Calculated properties

We ran r²SCAN+rVV10 on LaSnSe (I4/mmm) and found that its formation energy is -1.56 eV per atom.
We ran r²SCAN+rVV10 on LiReCl6 (C2/m) and found that its formation energy is -1.15 eV per atom.
When ZnV2O6 (zinc metavanadate) (P-1) is calculated with DFT-r2SCAN, the formation energy is -2.33 eV per atom.
When Mn3OF5 (Cm) is calculated with r²SCAN+U, the formation energy is -2.72 eV per atom.
We ran DFT-r2SCAN on Ni14GaP (P4/mmm) and found that its formation energy is -0.11 eV per atom.
When AgBiAuSe3 (P21/m) is calculated with r²SCAN+rVV10, the formation energy is -0.17 eV per atom.
When KNbMoO6 (P3) is calculated with DFT-r2SCAN, the formation energy is -2.45 eV per atom.
When BaAu2Ga2Sn (P-3m1) is calculated with DFT-r2SCAN, the formation energy is -0.44 eV per atom.
When Sc8Co2Al (C2/m) is calculated with DFT-r2SCAN, the formation energy is -0.12 eV per atom.
When Sc2MgNbC (P4/mmm) is calculated with DFT-r2SCAN, the formation energy is -0.29 eV per atom.
When Li6CrCl8 (I4/mmm) is calculated with r²SCAN+U, the formation energy is -1.91 eV per atom.
We ran r²SCAN+rVV10 on ZnSn4Sb5 (R3m) and found that its formation energy is 0.09 eV per atom.